Calculated properties

We ran r²SCAN+rVV10 on WF$_{6}$ on amorphous SiO$_{2}$ with 4.1 Si-CH$_{3}$ groups/nm² (associative (non-dissociative) adsorption at 0.69 nm⁻²) (remark: one small patch, and a learned potential made the glass) and found that its shortest nonbonded distance from adsorbate W to surface H is 3.41 Å and its largest change in W-F bond length on adsorption is 0.008 Å.